Compound; Space group; System; Functional; Remark; Maximum zone-center phonon frequency (no LO-TO splitting) [cm-1]
Mg2HgZn2Te5; R3m; -; PET-OMAD-S (machine-learned potential); without LO-TO splitting; 276
rhombohedral CaMgAsI; R-3m, #166; on the lattice of CaMgSbI; r2SCAN+D3(BJ); without LO-TO splitting; 291
trigonal Al2NP; P3m1, #156; -; PET-OMAD-S (machine-learned potential); without LO-TO splitting; 714
MgZnO2; P-4m2; +2% biaxial strain in the (001) plane; PBEsol; without LO-TO splitting; 585
cubic TaNi2Ga; Fm-3m, #225; -; r²SCAN; without LO-TO splitting; 199
BaMg2N2; P-3m1; at 9 GPa; PBEsol; without LO-TO splitting; 516
rhombohedral ordered Cs0.5Rb0.5Br; R-3m, #166; -; PBEsol; without LO-TO splitting; 85
tetragonal TiCoIrSn; I-4m2, #119; -; HSE06; without LO-TO splitting; 279
tetragonal Au3InBi2; I4/mmm, #139; -; r²SCAN; without LO-TO splitting; 118
SnReS2Se2; P-6m2; -; LDA; without LO-TO splitting; 342
orthorhombic Na3PSe4; Pmn21, #31; on the lattice of Ag3PSe4; PBEsol; without LO-TO splitting; 454
trigonal ordered Sr0.5Ca0.5HgSn; P3m1, #156; -; PBEsol; without LO-TO splitting; 173
tetragonal Sr2CuAg; P4/mmm, #123; -; HSE06; without LO-TO splitting; 113
rhombohedral ordered Rb0.8K0.2H; R-3m, #166; -1% biaxial strain in the (0001) plane; r²SCAN; without LO-TO splitting; 768
orthorhombic Sc4Se3SCl4; Fmm2, #42; -1% biaxial strain in the (001) plane; SevenNet-l3i5+D3(BJ) (machine-learned potential); without LO-TO splitting; 316
CaCdOS; P63mc; on the lattice of CaCdOSe; PBEsol; without LO-TO splitting; 504
rhombohedral Hg4Cd3Se2Te5; R3m, #160; -; r²SCAN; without LO-TO splitting; 178
cubic SrCaPtZn; F-43m, #216; -; HSE06; without LO-TO splitting; 175
wurtzite-stannite MgCu2SiS4; -; -3.6% biaxial strain in the (010) plane; r²SCAN; without LO-TO splitting; 539
monoclinic Ca2HgO2Cl2; C2/m, #12; -; LDA; without LO-TO splitting; 594
rhombohedral AlB3As4; R3m, #160; -; r²SCAN; without LO-TO splitting; 684
orthorhombic Hf2Pb; Cmcm, #63; -; PBEsol; without LO-TO splitting; 156
Y4FeRuNi2; I4/mmm; -0.75% biaxial strain in the (110) plane; PET-OMat-S (machine-learned potential); without LO-TO splitting; 202
HfTiNi2Ge4; P4mm; -; PET-OMat-S (machine-learned potential); without LO-TO splitting; 263
tetragonal Ba2AlTaO6; P4/mmm, #123; -; PET-OMAD-S (machine-learned potential); without LO-TO splitting; 693
rhombohedral SrCaZrPbO6; R3, #146; -1.6% uniaxial strain along [1-100]; PBEsol; without LO-TO splitting; 697
orthorhombic NbTa2Mo3; Amm2, #38; -; PBEsol; without LO-TO splitting; 249
Na2BaS2; I4/mmm; -; PET-OMat-S (machine-learned potential); without LO-TO splitting; 245
Mo4AlSnC2; P-6m2; -; PBEsol; without LO-TO splitting; 608
2H-AlP; -; -1.6% biaxial strain in the (0001) plane; PBEsol; without LO-TO splitting; 447
rhombohedral CuAlSn2O6; R3, #146; -; HSE06; without LO-TO splitting; 699
In2Se; P-3m1; -; HSEsol; without LO-TO splitting; 129